With rev-vdW-DF2, we obtain for the band of the O-H stretch of OH bonded to Ga and In (one mode per cell) at the reacting site before the step O-H* + WF6 → O-WF5* + HF on a-InGaZnO<sub>4</sub> with 6.9 surface OH sites per nm² (in-plane cell area of 1.2 nm²) (remark: not checked against measurements; one small patch, and a learned potential made the glass) an IR intensity per cell with the field normal to the surface of 11 km/mol.
With rev-vdW-DF2, we obtain for the band of the bend of OH bonded to Si (the lower in wavenumber of 2 such; 2 modes per cell) at the reacting site after the step O-H* + SiMe3(NEt2) → O-SiMe2(NEt2)* + CH4 on a-SiO<sub>2</sub> with 4.1 surface OH sites per nm² (in-plane cell area of 1.5 nm²) (remark: not checked against measurements; one small patch, and a learned potential made the glass; the product may have lower forms) an IR intensity per cell with the field normal to the surface of 72 km/mol.
Calculations on the band of the symmetric As-H stretch of AsH2 bonded to Ge (mixed with the Si-H stretch of SiH bonded to three Si; one mode per cell) at the reacting site after the step AsH3(g) → AsH2* + H* (at two bonded surface atoms (bare Ge and bare Ge)) on H/Si(110) (H-capped everywhere but the reacting site) (in-plane cell area of 1.3 nm²) with r2SCAN+rVV10 (remark: not checked against measurements; the product may have lower forms) yield an IR intensity per cell with the field normal to the surface of 6.8 km/mol.
With DFT (PBEsol), we obtain for the band of the N-H stretch of hydrogen-bonded NH2 bonded to Hf and Si (the higher in wavenumber of 2 such; one mode per cell) at the reacting site after the step N-HfCl3* + NH3 → N-HfCl2(NH2)* + HCl (earlier: HfCl4 binds at N-H and loses Cl as HCl) on (0001)-oriented β-Si<sub>3</sub>N<sub>4</sub> with 6.0 NH<sub>2</sub> and 6.0 NH surface species per nm² (in-plane cell area of 1.5 nm²) (remark: not checked against measurements; the product may have lower forms) an IR intensity per cell with the field normal to the surface of 40 km/mol.
With rev-vdW-DF2, we obtain for the band of the antisymmetric deformation of CH3 bonded to C (4 modes per cell) at the reacting site after the step O-H* + GaEt3 → O-GaEt2* + C2H6 on hydroxylated (-111) surface of monoclinic HfO<sub>2</sub> with 2.3 terminal OH/nm² and 2.3 bridging OH/nm² (in-plane cell area of 1.3 nm²) (remark: not checked against measurements; the product may have lower forms) an IR intensity per cell with the field normal to the surface of 8.1 km/mol.
Calculations on the band of the rock of CH3 bonded to N (mixed with the antisymmetric N-C stretch of CH3 bonded to N; the 3rd highest in wavenumber of 3 such; 2 modes per cell) at the reacting site before the step SiMe3* → SiMe2* + Me* (earlier: SiMe3(NMe2) dissociates at its bond to NMe2) on bare Ru(0001) (1.0 nm² cell) with r2SCAN+rVV10 (remark: not checked against measurements) yield an IR intensity per cell with the field normal to the surface of 0.0 km/mol.